{"compound": "Na2FeRuO6", "space_group": "P21/c", "method": "r2SCAN+U", "states at the Fermi level [per eV per atom]": 0.27}
{"compound": "Fe2Ni8In", "space_group": "C2/m", "method": "r2SCAN", "states at the Fermi level [per eV per atom]": 0.67}